At the TASK level, GeNO$_2$Sc (Imma, orthorhombic) shows a direction-averaged hole mass m$_h$ (harmonic mean) of 0.767 m_0.

According to DFT-PBEsol, Mg4SiGeO8 (P3m1) has a direction-averaged hole mass m$_h$ (harmonic mean) of 3.539 m_0, a Hill-averaged shear modulus G$_H$ of 64.46 GPa, an aggregate Young's modulus Y (VRH) of 163.0 GPa, a largest normal-mode wavenumber at the simulation cell's Brillouin-zone center of 927.1 cm⁻¹, a mixing enthalpy with respect to P-3m1 Mg$_2$SiO$_4$ and P-3m1 Mg$_2$GeO$_4$ of 1.180 meV per atom and a ν$_H$ of 0.265.

According to TASK, GeO$_7$SiSnTi (P1, triclinic) has a direction-averaged hole mass m$_h$ (harmonic mean) of 1.733 m_0.

According to DFT (LDA), Br$_4$Cs$_2$HfI$_2$ (I4/mmm, tetragonal) has a direction-averaged hole mass m$_h$ (harmonic mean) of 1.035 m_0.

At the r²SCAN+D3(BJ)-ATM level, BiNa$_2$O$_4$Y (P2/m, monoclinic) shows a direction-averaged hole mass m$_h$ (harmonic mean) of 1.046 m_0.

At the rVV10 level, PtSiO3 (C2/m) (remark: doubtful) shows a direction-averaged hole mass m$_h$ (harmonic mean) of 2.911 m_0.

At the DFT-PBEsol level, Ag$_2$HfTe$_4$Zn (I-4, tetragonal) shows a direction-averaged hole mass m$_h$ (harmonic mean) of 0.454 m_0, a Hill-averaged shear modulus G$_H$ of 10.28 GPa, an aggregate Young's modulus Y (VRH) of 28.80 GPa, a C11 of 58.01 GPa and a C12 of 43.04 GPa.

According to r²SCAN+D3(BJ), LaSb2O4Br (P4/mmm) has a direction-averaged hole mass m$_h$ (harmonic mean) of 0.753 m_0.

According to DFT (r2SCAN), AlGaInN$_3$ (P3m1, trigonal) (remark: doubtful) has a direction-averaged hole mass m$_h$ (harmonic mean) of 0.466 m_0.

At the DFT (LDA) level, Mg3AsClI2 (Pm) (remark: doubtful) shows a direction-averaged hole mass m$_h$ (harmonic mean) of 0.485 m_0.

At the DFT-PBEsol level, AgAuI2 (P63/mmc) (remark: doubtful) shows a direction-averaged hole mass m$_h$ (harmonic mean) of 0.659 m_0.

At the DFT-PBEsol level, ordered YIn$_{1.5}$Ga$_{1.5}$N$_4$ (P3m1, trigonal) shows a direction-averaged hole mass m$_h$ (harmonic mean) of 0.385 m_0, a Hill-averaged shear modulus G$_H$ of 41.36 GPa, an aggregate Young's modulus Y (VRH) of 112.9 GPa, a C11 of 213.4 GPa and a C12 of 95.64 GPa.

At the DFT (r2SCAN) level, ClCs$_4$I$_4$Tl (I4, tetragonal) (remark: doubtful) shows a direction-averaged hole mass m$_h$ (harmonic mean) of 5.015 m_0.

According to DFT-PBEsol, Cd2As3P (C2) (remark: doubtful) has a direction-averaged hole mass m$_h$ (harmonic mean) of 0.181 m_0.

At the DFT (LDA) level, CdHgMgSe$_3$ (Cm, monoclinic) shows a direction-averaged hole mass m$_h$ (harmonic mean) of 0.146 m_0.

At the DFT (r2SCAN) level, ordered Mg$_{0.25}$Zn$_{0.75}$S$_{0.5}$Te$_{0.5}$ (R3m, rhombohedral) shows a direction-averaged hole mass m$_h$ (harmonic mean) of 0.354 m_0.

At the vdW-DF2 level, NbO$_4$Sc (C2/c, monoclinic) (remark: doubtful) shows a direction-averaged hole mass m$_h$ (harmonic mean) of 2.453 m_0.

At the TASK level, BeCuP (F-43m, cubic) shows a direction-averaged hole mass m$_h$ (harmonic mean) of 0.250 m_0.

At the DFT-PBEsol level, InNaS$_2$ (C2, monoclinic) shows a direction-averaged hole mass m$_h$ (harmonic mean) of 0.649 m_0, a Hill-averaged shear modulus G$_H$ of 16.76 GPa, an aggregate Young's modulus Y (VRH) of 43.52 GPa, a ν$_H$ of 0.298 and an aggregate compressional wave velocity V$_P$ of 3.975 km/s.

According to r²SCAN+rVV10, FrLiS (Cmcm, orthorhombic) has a direction-averaged hole mass m$_h$ (harmonic mean) of 1.278 m_0.

According to r²SCAN+D3(BJ)-ATM, GeMg$_4$O$_8$Zn$_2$ (I4/mmm, tetragonal) (remark: doubtful) has a direction-averaged hole mass m$_h$ (harmonic mean) of 0.965 m_0.

According to DFT (r2SCAN), Ba$_2$FeO$_6$Sb (Fm-3m, cubic) (remark: not the ground state; doubtful) has a direction-averaged hole mass m$_h$ (harmonic mean) of 0.674 m_0.

At the optPBE-vdW level, Ge$_2$HfO$_7$Sn (C2, monoclinic) shows a direction-averaged hole mass m$_h$ (harmonic mean) of 1.862 m_0.

According to DFT (r2SCAN), AlAs$_3$GaIn (Cm, monoclinic) has a direction-averaged hole mass m$_h$ (harmonic mean) of 0.161 m_0.

According to r²SCAN+D4, KRbCa2AsSb (P4mm) (remark: doubtful) has a direction-averaged hole mass m$_h$ (harmonic mean) of 1.697 m_0.

At the MS-B86bl level, AsB$_3$PSb (P3m1, trigonal) shows a direction-averaged hole mass m$_h$ (harmonic mean) of 0.272 m_0.

At the DFT (r2SCAN) level, F$_2$H$_8$NP (F-43m, cubic) shows a direction-averaged hole mass m$_h$ (harmonic mean) of 2.672 m_0 and a largest normal-mode wavenumber at the simulation cell's Brillouin-zone center of 3216 cm⁻¹.

According to DFT (LDA), BiF$_8$MgSb (Cm, monoclinic) has a direction-averaged hole mass m$_h$ (harmonic mean) of 1.841 m_0.

According to DFT (r2SCAN), InP$_2$Rb$_3$ (Ibam, orthorhombic) has a direction-averaged hole mass m$_h$ (harmonic mean) of 1.545 m_0.

According to mBJ, In$_2$MgS$_2$Te$_2$ (C2, monoclinic) (remark: doubtful) has a direction-averaged hole mass m$_h$ (harmonic mean) of 0.493 m_0.

According to DFT (r2SCAN), O$_8$Pb$_3$Zr (C222, orthorhombic) (remark: doubtful) has a direction-averaged hole mass m$_h$ (harmonic mean) of 2.069 m_0.

At the DFT-PBEsol level, GaIn$_2$N$_6$Sc$_3$ (Amm2, orthorhombic) shows a direction-averaged hole mass m$_h$ (harmonic mean) of 0.620 m_0.